First-principles data

hexagonal Ge1 Hf1 Pt1 in P-62m, No. 189 by DFT (r2SCAN) -> ρ 14.66 g cm⁻³, mean nearest-neighbour (NN) spacing 2.608 angstrom, lattice parameter along the a axis 6.720 angstrom, c 3.878 angstrom, closest interatomic contact involving platinum 2.503 angstrom
monoclinic Ba1 Nb3 O8 in P2_1/m, No. 11 by DFT (PBEsol) -> ρ 4.992 g cm⁻³, mean nearest-neighbour (NN) spacing 1.904 angstrom, lattice parameter along the a axis 8.104 angstrom, unit cell dimension b 5.856 angstrom, c 8.149 angstrom, conventional unit-cell parameter β 110.6 degrees